the homogeneous gas-phase protolytic reaction between WO2Cl2 and H2O2 producing WO2(OOH)Cl and HCl was studied in transition-state theory with Eckart tunneling on r²SCAN-D4//ωB97X-D3(BJ) (remark: the same calculation in ωB97M-V missed its lab check on rates), where its log10 rate constant (cm3 molecule-1 s-1, 100 °C, high-P limit) equals -17.7, its log10 rate constant (cm3 molecule-1 s-1, 200 °C, high-P limit) equals -17.1, its log10 rate constant (cm3 molecule-1 s-1, 300 °C, high-P limit) equals -16.6 and its log10 rate constant (cm3 molecule-1 s-1, 400 °C, high-P limit) equals -16.3.
Within transition-state theory with Eckart tunneling on PW6B95-D3(BJ)//ωB97X-D3(BJ), the gas-phase silylation SiF4 + Si2Cl6 → SiCl3SiF3 + SiCl3F (remark: not checked against measurements) is found to have a log10 rate constant (cm3 molecule-1 s-1, 100 °C, high-P limit) of -54.9, a log10 rate constant (cm3 molecule-1 s-1, 200 °C, high-P limit) of -46.3, a log10 rate constant (cm3 molecule-1 s-1, 300 °C, high-P limit) of -40.7 and a log10 rate constant (cm3 molecule-1 s-1, 400 °C, high-P limit) of -36.7.
the ligand redistribution Ta(CH3)3Cl2(g) + GeH4(g) → TaH(CH3)2Cl2(g) + GeH3CH3(g) was studied in transition-state theory with Eckart tunneling on PBE0-D3(BJ)//ωB97X-D3(BJ) (remark: not checked against measurements), where its log10 rate constant (cm3 molecule-1 s-1, 100 °C, high-P limit) equals -34.3, its log10 rate constant (cm3 molecule-1 s-1, 200 °C, high-P limit) equals -30.1, its log10 rate constant (cm3 molecule-1 s-1, 300 °C, high-P limit) equals -27.3 and its log10 rate constant (cm3 molecule-1 s-1, 400 °C, high-P limit) equals -25.3.
the gas-phase oxidative addition Ir(EtCp)(CO) + H2O → IrH(EtCp)(OH)(CO) was studied in transition-state theory with Eckart tunneling on PW6B95-D3(BJ)//ωB97X-D3(BJ) (remark: the same calculation in ωB97M-V missed its lab check on rates; needs a change of spin, so may be far slower; another path, which needs no crossing of spins, may set the rate; overstated, as the saddle lies below the reactants; may be far slower at low pressure; strong spin-orbit coupling is left out), where its log10 of the high-pressure-limit rate constant (cm³ molecule⁻¹ s⁻¹) for the singlet pathway at 100 °C equals -11.4, its log10 of the high-pressure-limit rate constant (cm³ molecule⁻¹ s⁻¹) for the singlet pathway at 200 °C equals -12.0, its log10 of the high-pressure-limit rate constant (cm³ molecule⁻¹ s⁻¹) for the singlet pathway at 300 °C equals -12.4 and its log10 of the high-pressure-limit rate constant (cm³ molecule⁻¹ s⁻¹) for the singlet pathway at 400 °C equals -12.7.
Within transition-state theory with Eckart tunneling on PBE0-D3(BJ)//ωB97X-D3(BJ), the homogeneous gas-phase protolytic reaction between SiBrI3 and HI producing SiI4 and HBr (remark: the same calculation in ωB97M-V missed its lab check on rates) is found to have a log10 rate constant (cm3 molecule-1 s-1, 100 °C, high-P limit) of -34.8, a log10 rate constant (cm3 molecule-1 s-1, 200 °C, high-P limit) of -30.2, a log10 rate constant (cm3 molecule-1 s-1, 300 °C, high-P limit) of -27.2 and a log10 rate constant (cm3 molecule-1 s-1, 400 °C, high-P limit) of -25.1.
Al(CH3CH(CH3)O)(CH3)2(g) + CH3SH(g) → Al(CH3S)(CH3)2(g) + CH3CH(CH3)OH(g) was studied in transition-state theory with Eckart tunneling on PW6B95-D3(BJ)//ωB97X-D3(BJ) (remark: the same calculation in ωB97M-V missed its lab check on rates; overstated, as the saddle lies below the reactants), where its log10 rate constant (cm3 molecule-1 s-1, 100 °C, high-P limit) equals -13.8, its log10 rate constant (cm3 molecule-1 s-1, 200 °C, high-P limit) equals -13.5, its log10 rate constant (cm3 molecule-1 s-1, 300 °C, high-P limit) equals -13.8 and its log10 rate constant (cm3 molecule-1 s-1, 400 °C, high-P limit) equals -13.9.
Within transition-state theory with Eckart tunneling on PW6B95-D3(BJ)//ωB97X-D3(BJ), the bimolecular oxidative-addition reaction between Mo(C6H6)(CO)2(g) and CH3CH2I(g) producing Mo(C2H5)(C6H6)I(CO)2(g) (remark: the same calculation in ωB97M-V missed its lab check on rates; may be far slower at low pressure; backside and radical paths weren't searched) is found to have a log10 rate constant (cm3 molecule-1 s-1, 100 °C, high-P limit) of -17.2, a log10 rate constant (cm3 molecule-1 s-1, 200 °C, high-P limit) of -16.8, a log10 rate constant (cm3 molecule-1 s-1, 300 °C, high-P limit) of -16.5 and a log10 rate constant (cm3 molecule-1 s-1, 400 °C, high-P limit) of -16.3.
Within transition-state theory with Eckart tunneling on PBE0-D3(BJ)//ωB97X-D3(BJ), the bimolecular oxidative-addition reaction between Pt(CH3)2(CO)(g) and H2O(g) producing PtH(CH3)2(OH)(CO)(g) (remark: the same calculation in ωB97M-V missed its lab check on rates; may be far slower at low pressure) is found to have a log10 rate constant (cm3 molecule-1 s-1, 100 °C, high-P limit) of -29.0, a log10 rate constant (cm3 molecule-1 s-1, 200 °C, high-P limit) of -25.7, a log10 rate constant (cm3 molecule-1 s-1, 300 °C, high-P limit) of -23.5 and a log10 rate constant (cm3 molecule-1 s-1, 400 °C, high-P limit) of -21.9.